Simulation summary

Crystal & System & Functional & Remark & Transition-state energy (relative to the separated reactants) [eV] & Reaction energy (from the separated reactants to the adsorbed products) [eV] & Reaction energy (from the separated reactants to the separated products) [eV] \\
\hline
amorphous SiO2 with 4.1 OH per nm² & reaction [C4H10O2Si]H* + HfCp(NMe2)3 → [C4H10O2Si]Hf(C5H5)(NMe2)2* + HNMe2 (HfCp(NMe2)3 = (cyclopentadienyl)tris(dimethylamido)hafnium) at a full inhibitor layer of butyltrihydroxysilane (bound by Si(nBu)(OH)3 + H* → SiC4H11O2* + H2O; 2.8 per nm²), less one molecule per cell,, 1.45 nm² cell & HSE06-D3(BJ)//r²SCAN+rVV10 & not checked against measurements; one patch of a glass that a learned potential made; the slab has a lower form & -0.99 & -1.94 & -1.47 \\